crystal & space group & case & theory & total silicon spin population [electrons] & total tellurium spin population [electrons] \\
\hline
diamond cubic Si & No. 227 & substitutional Te dopant adjacent to a monovacancy, net charge +1, electron spin 1/2, roughly Cs local symmetry & r²SCAN on HSE06 geometries & 0.99 & 0.01 \\